rutile-structured TiO2, (110) film at -1% biaxial strain, space group Imma, the ideal rutile cell's axes a ≤ b, single domain at 0 K and fixed strain; r2SCAN+rVV10 with PBEsol's Born charges and ε∞ (remark: this method missed its lab check; undoped rutile TiO2 comes out much too soft); avg. static dielectric constant κ: 175; static ε_r perpendicular to the film surface: 213; ε_s along a: 155; static dielectric tensor component ε_bb: 155; c-axis static dielectric constant: 213
[WOCl2(OH)(H2O)2] dissolved in water, spin doublet, distorted octahedral coordination; B3LYP-D4/C-PCM with no outer waters; maximum harmonic frequency ω_max: 3820 cm^-1
gas-phase dissociative ionization e⁻ + nBuOH → nBu⁺ (rearranged) + OH + 2 e⁻, parent molecule: 1-butanol; B2GP-PLYP-D3(BJ)//ωB97X-D3(BJ) (remark: this method's mean absolute error is over its lab check's limit); reaction threshold energy from thermochemistry at 0 K: 10.93 eV
gas-phase transition state leading from NH3 and cyclic OSiH2OSiH2OSiH2OSiH2 to NH2SiH2OSiH2OSiH2OSiH2OH, singlet path; second reactant: a molecular model of a siloxane ring of four Si; surface modeled: silica; ωB97X-D3(BJ); modulus of the imaginary frequency ω‡: 249 cm^-1; total Hirshfeld charge of the reactant 1 fragment: 0.33 e
non-crystalline In-Zn oxide of metal composition In:Zn = 1:1, O atom (bonded to 1 In and 3 Zn; 3.77 Å from the defect) at an O vacancy (charge +2; the missing O was bonded to 3 In and 1 Zn; nearest metals In at 2.1 Å, Zn at 2.5 Å, In at 2.6 Å, In at 2.6 Å and In at 3.5 Å); r2SCAN (remark: not checked against measurements; a learned potential made the glass; includes a lasting rearrangement of the glass; without the cell's charged background, about 0.2 eV higher per unit of positive charge; with the core hole its sign may differ); O 1s XPS binding energy shift (initial-state approximation) referenced to the mean of all O sites in the defect-free film: -0.37 eV; initial-state contribution to the O 1s binding energy shift, referenced to the same atom with no defect present: -0.44 eV
low-density amorphous InGaZnO4 (4.75 g/cm³), Ga atom (bonded to 5 O at 1.83 to 2.25 Å), non-defective cell, melt-quench realization 7; HSE06 on r2SCAN geometries (remark: such values missed their lab check; a learned potential made the glass); C_Q(⁷¹Ga): -19.3 MHz
gas-phase reaction Hf(OMe)4(PMe3) → Hf(OMe)4 + PMe3; a collision-limit estimate on r2SCAN-D4//PBE0-D3(BJ) (remark: not checked against measurements); log10 of the upper limit to the high-pressure-limit rate constant (s⁻¹) at 200 °C: 11.9; log10 of the upper limit to the high-pressure-limit rate constant (s⁻¹) at 300 °C: 12.9
bare monoclinic HfO2(-111), ordered monolayer of the thiol C12H26S (R-SH → RS* + H*, R = dodecyl, H* on a surface anion), 4.58 molecules per nm², 2 per cell; r2SCAN+rVV10 on rev-vdW-DF2 geometries (remark: not checked against measurements; protons moved, so the layer isn't quite the equation's product); monolayer formation energy per molecule from the uncoated substrate and the vapor (negative values favorable): -2.25 eV
wurtzite ZnO (P6_3mc, no. 186), nitrogen–nitrogen defect pair (N_O–N_O), charge +1, spin 1/2, about C1 symmetry, nucleus: O with 4 Zn at 1.92 to 1.98 Å, 3.82 Å from the atom with the most spin; r2SCAN on HSE06 geometries (remark: this charge is never the stable one); spin density integrated over the atom's Voronoi cell: 0.018 electrons
gas-phase reaction WEt6 + H2O → WEt5(OH) + C2H6; transition-state theory on r2SCAN-D4//PBE0-D3(BJ) (remark: not checked against measurements; the barrier from the reactants' complex may be much higher); log10(k′/s⁻¹), with k′ the pseudo-first-order rate constant at 100 Pa co-reactant and 200 °C: -2.5; log10(k′/s⁻¹), with k′ the pseudo-first-order rate constant at 100 Pa co-reactant and 300 °C: -1.7; log10(k′/s⁻¹), with k′ the pseudo-first-order rate constant at 100 Pa co-reactant and 400 °C: -1.1
diamond cubic Si (Fd-3m), N on Si's site, net spin 0 μB at charge +1 and 1 μB at charge 0; r2SCAN (remark: such energies were too low in their lab check); vertical emission energy for radiative electron capture at charge state +1: 0.34 eV; vertical absorption energy for exciting a valence band electron to the defect at charge +1: 0.43 eV
gaseous BCl2(Me-amd), name: dichloro(N,N'-dimethylacetamidinato)borane; ωB97M-V//ωB97X-D3(BJ); C(2p) character of the attached electron's orbital at the anion's equilibrium geometry: 47 %; N(2p) character of the attached electron's orbital at the anion's equilibrium geometry: 25 %; H(1s) character of the attached electron's orbital at the anion's equilibrium geometry: 9 %; C(2s) character of the attached electron's orbital at the anion's equilibrium geometry: 6 %; weight of the relaxed anion's excess-electron orbital outside the span of the occupied free-atom shells: 7 %; RMS orbital radius of the additional electron in the relaxed negative ion: 1.9 Å
amorphous SiO2 with 4.1 OH per nm², reaction C5H13O3Si* + H* → C5H14O3Si at a full inhibitor layer of trimethoxy(propyl)silane (bound by Si(nPr)(OMe)3 + H* → SiC5H13O2* + CH4O; 2.8 per nm²), 1.45 nm² cell; ωB97M-V//r2SCAN+rVV10 (remark: r2SCAN+rVV10 missed its lab check on layers' densities and losses; a higher saddle may lie on the way; one patch of a glass that a learned potential made; the slab has a lower form); activation energy barrier: 3.73 eV
polar orthorhombic (Pca21) ZrO2 with Gd on 6.25% of the cation sites and Ta on 6.25% of the cation sites, zero pressure, single Zr28Gd2Ta2O64 SQS realization, uniform (no nucleation or domain walls) switching through the tetragonal phase; PBEsol (remark: the same calculation in r2SCAN+rVV10 missed its lab check; probably an upper bound; real films switch at far lower fields); intrinsic switching field from the maximum slope of the energy path, forward: 10.3 MV/cm; backward-switching intrinsic E_c, from the steepest gradient of the energy–polarization path: 9.2 MV/cm
splitting of a free TeO2Br2 molecule into neutral TeO2Br and Br fragments; CCSD(T)//ωB97X-D3(BJ) (remark: not checked against measurements); 0 K bond dissociation energy: 1.77 eV
CuAl2 (I4/mcm), free-standing 0.8 nm thick (100) film, 8 atomic layers, both faces Al-terminated and cut 1.09 Å above the next Al layer, with 3.5 F atoms/nm² adsorbed in an ordered layer on the top face; r2SCAN (remark: this method missed its lab check on elements' work functions); work function Φ averaged over both faces: 5.04 eV